magnesium-doped tetragonal HfO₂ (space group P42/nmc) with Mg on 3.12% of its cation sites and compensating vacancies on 1.56% of its O sites, on a (111) polar-phase template at -1% epitaxial strain, in its own energetically favored orientation, one Hf₃₁MgO₆₃ quasirandom configuration
functional: r2SCAN+rVV10
remark: this method missed its lab check; the tetragonal cell is distorted, and is tetragonal only on average
mean static dielectric constant at fixed strain: 32.6
static permittivity normal to the film at fixed strain, with its fourfold axis at about 55° to the film's normal: 29.5
minimum principal value of the static relative permittivity tensor at fixed strain: 19.6
median principal value of the static relative permittivity tensor, constant strain: 34.4
largest principal static εr at constant strain: 43.7

polar orthorhombic (Pca21) ZrO2, stress-free
functional: r2SCAN+rVV10
mean static dielectric constant at fixed strain: 25.0
κ along the long axis a (static, fixed strain): 21.4
clamped static relative permittivity along b: 26.9
κ along the polar axis c (static, fixed strain): 26.7

Hf₀.₅Zr₀.₅O₂:Gd,Sc (P21/c monoclinic), Gd on 6.25% and Sc on 6.25% of cation sites, compensating vacancies on 3.12% of O sites, σ = 0, single SQS configuration, Hf₁₄Zr₁₄Gd₂Sc₂O₆₂
functional: DFT (LDA)
mean static dielectric constant at fixed strain: 17.9
minimum principal value of the static relative permittivity tensor at fixed strain: 15.2
median principal value of the static relative permittivity tensor, constant strain: 18.3
largest principal static εr at constant strain: 20.1

Pca2₁ ZrO₂ with Ce on 12.5% of the cation sites, clustered on neighbouring sites, σ = 0, Zr₂₈Ce₄O₆₄ supercell
functional: DFT (LDA)
mean static dielectric constant at fixed strain: 28.1
κ along the long axis a (static, fixed strain): 23.4
clamped static relative permittivity along b: 29.1
κ along the polar axis c (static, fixed strain): 31.7

oxygen-deficient Al-doped rutile TiO₂ (4 Ti-site Al and 2 O vacancies in 16 f.u.), lowest arrangement found, stress-free, space group C2/m, the ideal rutile cell's axes a ≤ b, single domain at 0 K and fixed strain
functional: r2SCAN+rVV10 with PBEsol's Born charges and ε∞
remark: this method missed its lab check; undoped rutile TiO2 comes out much too soft
avg. static dielectric constant κ: 29.2
a-axis static dielectric constant: 21.6
static κ along the b axis: 20.4
static relative permittivity along the c axis: 45.7

Hf₀.₅Zr₀.₅O₂:Gd (Pca2₁, 6.25% cation-site substitution, 1.56% of O sites vacant for charge balance), (001) layer biaxially strained by +1%, one Hf₁₅Zr₁₅Gd₂O₆₃ quasirandom cell, no configurational averaging
functional: r2SCAN+rVV10
remark: not checked against measurements
mean static dielectric constant at fixed strain: 24.1
static dielectric constant normal to the film at fixed strain: 25.6
average high-frequency dielectric constant ε∞: 4.83
κ along the long axis a (static, fixed strain): 20.7
clamped static relative permittivity along b: 25.9
κ along the polar axis c (static, fixed strain): 25.6

monoclinic (P21/c) HfO2 with Al on 12.5% of the cation sites and compensating vacancies on 3.12% of the O sites, clamped to the polar phase's (001) plane at 0% biaxial strain, in its own lowest orientation, one quasi-random Hf28Al4O62 cell
functional: DFT-r2SCAN
remark: not checked against measurements
mean static dielectric constant at fixed strain: 18.2
out-of-plane static dielectric constant (constant strain, long axis parallel to the film normal, twofold axis perpendicular to it): 14.9
average high-frequency dielectric constant ε∞: 4.41
minimum principal value of the static relative permittivity tensor at fixed strain: 14.8
median principal value of the static relative permittivity tensor, constant strain: 18.6
largest principal static εr at constant strain: 21.2

perovskite SrTiO3 with 1 In for Ti and 1 interstitial H in 8 formula units, lowest arrangement found, stress-free, space group P1, pseudocubic axes a ≤ b ≤ c, single domain at 0 K and fixed strain
functional: DFT-PBEsol
remark: the same calculation in r2SCAN+rVV10 missed its lab check; the cell is polar, so this may be a frozen ferroelectric's response; omits the quantum motion that keeps real SrTiO3 non-polar
avg. static dielectric constant κ: 98.8
a-axis static dielectric constant: 84.4
static κ along the b axis: 177
static relative permittivity along the c axis: 35.4